{"formula": "CoPtSe₄", "sg": "C2/m, monoclinic", "xc": "r²SCAN+rVV10", "elastic constant (C44) [GPa]": 39.7, "elastic constant (C55) [GPa]": 37.0, "elastic constant (C66) [GPa]": 41.1, "elastic constant (C15) [GPa]": -13.1, "elastic constant (C25) [GPa]": -20.0, "elastic constant (C35) [GPa]": -35.5}
{"formula": "F₈K₂Pb₃", "sg": "C2/m, monoclinic", "xc": "r²SCAN shifted to the HSE06 gap", "onset of direct absorption at 1 per μm [eV]": 5.38, "theoretical onset above band gap [eV]": 0.90, "onset of direct absorption at 10 per μm [eV]": 5.84, "direct absorption at 589 nm [per μm]": 0.00, "efficiency of an ideal solar cell 0.5 μm thick by direct absorption [%]": 0.0}